Nb3VN4 (space group P-6m2), C substituting for N (next to 6 Nb), 6.25% C by DFT-r2SCAN -> lattice constant a 2.937 Å, lattice constant c 10.91 Å, mean distance from the doped site to its 6 nearest neighbours 2.187 Å, change in volume per atom 0.247 %
anti-NiAs-type NbN by DFT-PBEsol -> lattice constant a 2.958 Å, lattice constant c 5.504 Å; vs experiment: a = 2.968, c = 5.548 Å (hexagonal)
Si5C (space group Imm2) by DFT-PBEsol -> lattice constant a 3.541 Å, lattice constant b 10.82 Å, lattice constant c 5.092 Å, density 2.595 g/cm³, mean distance to the nearest neighbour 2.061 Å, shortest distance between two atoms 1.907 Å
LaRh<sub>2</sub>B<sub>2</sub>C (space group I4/mmm), Ba<sub>La</sub>, 1 out of 5 by DFT-PBEsol -> lattice constant a 3.862 Å, lattice constant c 10.31 Å, mean distance from the doped site to its 4 nearest neighbours 2.827 Å, change in volume per atom 1.065 %
SnPtS<sub>4</sub> (space group P3m1), Bi<sub>Pt</sub>, 1 out of 4 by rev-vdW-DF2 -> lattice constant a 3.661 Å, lattice constant c 11.25 Å, mean distance from the doped site to its 6 nearest neighbours 2.709 Å, change in volume per atom 3.159 %
Al<sub>2</sub>TeSe, two-dimensional structure by DFT-PBEsol -> lattice constant a 3.898 Å, lattice constant b 20.15 Å, height between the outermost atoms 5.273 Å
Bi<sub>3</sub>SbTe<sub>6</sub> (space group Cm), As<sub>Te</sub> (site 3 of 6), 1 out of 18 by PBE+D3(BJ) -> lattice constant a 7.506 Å, lattice constant b 4.317 Å, lattice constant c 20.24 Å, mean distance from the doped site to its 3 nearest neighbours 2.847 Å, change in volume per atom -1.826 %
Zr<sub>3</sub>Ag<sub>3</sub>Sn<sub>2</sub> (space group P4mm) by DFT (LDA) -> lattice constant a 4.425 Å, lattice constant c 7.889 Å